r²SCAN+rVV10 run on clean CoSi2(111) surface with Si–Co–Si trilayer termination, surface Co atom (bonded to 7 Si, and to S of the adsorbate; 0.3 Å below the adsorbate-free surface's top heavy atom) beside intact adsorbed H2S, surface coverage 0.91 nm⁻² (remark: at best metastable, as a reacted form is lower) finished: minimum Co–Si bond length = 2.30 angstrom, length of the longest cobalt–silicon bond = 2.51 angstrom, Co–S bond length to the adsorbate = 2.24 angstrom